We ran LDA on a nanosheet of Mo₃Nb₂VS₁₂ (remark: doubtful: it includes the strain energy of another functional's geometry) and found that its enthalpy of mixing from the two-dimensional end members MoVS₄ and MoNbS₄ of the same structure type is 2.318 meV atom⁻¹.